Simulation summary

When beta-tin Si (space group I41/amd) is calculated with PBEsol, the lowest zone-center optical phonon frequency (negative if imaginary) is 118.7 1/cm.

When Cu<sub>2</sub>Ag<sub>3</sub>Cl<sub>5</sub> (space group C2/m) is calculated with PBEsol (remark: doubtful), the harmonic mean of the directional hole effective masses is 1.785 m_e.

We ran PET-OMat-S (machine-learned potential) on ZnCd<sub>3</sub>Te<sub>4</sub> (space group P3m1) and found that its single-crystal elastic constant C44 is 12.70 GPa.

We ran PBE+D3(BJ) on TaWSSe3 (space group P3m1) and found that its average volume per atom is 20 Å³/atom.